Q: What does MACE-MPA-0 (machine-learned potential) give for Bi₃Cu₃Ag (I4mm, No. 107)?
A: The shear modulus (Hill average) is 11.14 GPa, the Young's modulus (Hill average) is 30.91 GPa, the elastic constant C11 is 69.24 GPa, the elastic constant C12 is 42.93 GPa, the elastic constant C13 is 34.72 GPa and the elastic constant C33 is 52.92 GPa.

Q: What does r2SCAN give for Mg₅CdS₅Se (P3m1, No. 156)?
A: The shear modulus (Hill average) is 19.54 GPa, the Young's modulus (Hill average) is 52.78 GPa, the elastic constant C11 is 87.11 GPa, the elastic constant C12 is 48.85 GPa and the elastic constant C13 is 42.05 GPa.

Q: What does MACE-MPA-0 (machine-learned potential) give for In₂Cu₂Mg₃ (R3̄m, No. 166)?
A: The shear modulus (Hill average) is 15.77 GPa, the Young's modulus (Hill average) is 42.85 GPa, the elastic constant C11 is 83.45 GPa, the elastic constant C12 is 59.32 GPa, the elastic constant C13 is 30.85 GPa and the elastic constant C33 is 62.94 GPa.

Task: estimate the PET-OMat-S (machine-learned potential) result for Nb₂As₂P (Cm, No. 8).
Answer: shear modulus (Hill average) 69.88 GPa, Young's modulus (Hill average) 176.2 GPa, Poisson's ratio (Hill average) 0.261, longitudinal speed of sound in a polycrystal 5.718 km/s, transverse speed of sound in a polycrystal 3.252 km/s and elastic Debye temperature 407.4 K

Q: What does PET-OMat-S (machine-learned potential) give for Sn₂NiCo (P2₁/m, No. 11)?
A: The shear modulus (Hill average) is 23.40 GPa, the Young's modulus (Hill average) is 65.54 GPa, the Poisson's ratio (Hill average) is 0.400, the longitudinal speed of sound in a polycrystal is 3.997 km/s, the transverse speed of sound in a polycrystal is 1.629 km/s and the elastic Debye temperature is 214.8 K.

Task: estimate the rev-vdW-DF2 result for SrGeCl6 (Fm-3m).
Answer: shear modulus (Hill average) 8.11 GPa, Young's modulus (Hill average) 21.91 GPa, elastic constant C11 64.21 GPa, elastic constant C12 4.85 GPa and elastic constant C44 1.98 GPa

Task: estimate the SevenNet-l3i5 (machine-learned potential) result for Ni₃Ta₂ (P4/nmm, No. 129).
Answer: shear modulus (Hill average) 43.05 GPa, Young's modulus (Hill average) 120.0 GPa, elastic constant C11 227.2 GPa, elastic constant C12 212.8 GPa, elastic constant C13 159.1 GPa and elastic constant C33 205.2 GPa

Task: estimate the PET-OMat-S (machine-learned potential) result for Ga₂In₂MgSr (P3̄m1, No. 164).
Answer: shear modulus (Hill average) 12.83 GPa, Young's modulus (Hill average) 34.34 GPa, elastic constant C11 60.20 GPa, elastic constant C12 41.74 GPa, elastic constant C13 16.87 GPa and elastic constant C33 53.71 GPa